rVV10 run on GeSe2 (germanium diselenide) (I-42d), under biaxial strain of +1.6% in the (001) plane (remark: doubtful: it relaxed to a cell whose proportions differ from the given one's by over 8%) finished: average electron effective mass = 0.52 m₀
r2SCAN+D3(BJ) run on SiIBr2 (C2/m), lattice fixed to that of GeIBr2 finished: average electron effective mass = 1.22 m₀
hybrid DFT (HSE06) run on BeMnS2 (I-42d) finished: average electron effective mass = 0.79 m₀
SOGGA run on V2MgS4 (Pnnm), lattice fixed to that of MgNb2S4 (remark: doubtful: the gap is so narrow that the bands may be inverted) finished: average electron effective mass = 0.82 m₀